| Formula | Symmetry | Theory | Result | experiment |
|---|---|---|---|---|
| La2NCl3 | Ibam, #72 | GGA-PBE | ρ 4.39 g cm⁻³; energy above the lowest-energy combination of other phases -83 meV per atom; E_coh 5.25 eV atom⁻¹ | - |
| Mo2(OH)Cl5 | Pm, #6 | r2SCAN+rVV10 | ρ 3.41 g cm⁻³; energy above the lowest-energy combination of other phases 60 meV per atom; E_coh 3.88 eV atom⁻¹ | - |
| (NH4)2S4 | P2_12_12, #18 | r2SCAN+rVV10 | ρ 1.36 g cm⁻³; energy above the lowest-energy combination of other phases 38 meV per atom; E_coh 3.16 eV atom⁻¹ | - |
| NaIr2As2 | I4/mmm, #139 | r²SCAN | ρ 9.34 g cm⁻³; E_coh 4.64 eV atom⁻¹; total DOS at the Fermi energy 0.26 per eV per atom | - |
| BaS2O7 | P21/m | GGA-PBE | ρ 2.67 g cm⁻³; energy above the lowest-energy combination of other phases -8 meV per atom; E_coh 4.78 eV atom⁻¹ | - |
| CuBe2BS4 | Pmn2_1, #31 | GGA-PBE | ρ 3.17 g cm⁻³; energy above the lowest-energy combination of other phases 2 meV per atom; E_coh 4.39 eV atom⁻¹ | - |
| Cs2MgFe(CN)6 | Fm-3m, #225 | r²SCAN | ρ 2.98 g cm⁻³; energy above the lowest-energy combination of other phases -28 meV per atom; E_coh 5.55 eV atom⁻¹ | - |
| NaTaH4 | P4/mmm, #123 | r²SCAN | ρ 6.53 g cm⁻³; E_coh 3.26 eV atom⁻¹; total DOS at the Fermi energy 0.05 per eV per atom | - |
| AgBeP | F-43m, #216 | r2SCAN+rVV10 | ρ 5.67 g cm⁻³; energy above the lowest-energy combination of other phases 367 meV per atom; E_coh 3.40 eV atom⁻¹; total DOS at the Fermi energy 0.25 per eV per atom | - |
| B2O3 | C2, #5 | r²SCAN | ρ 1.85 g cm⁻³; E_coh 6.69 eV atom⁻¹ | B2O3 (amorphous): density = 1.85 g/cm³ (annealed glass); B2O3 (phase not stated): cohesive energy = 3145.7 kJ/mol (298.15 K, enthalpy of atomisation at 298 K) |
| CaNi(SeO3)2 | P2_1/m, #11 | r2SCAN+U | ρ 4.60 g cm⁻³; energy above the lowest-energy combination of other phases 36 meV per atom | - |
| MnC2O5 | C2, #5 | GGA-PBE | ρ 1.90 g cm⁻³; energy above the lowest-energy combination of other phases 93 meV per atom; E_coh 5.72 eV atom⁻¹ | - |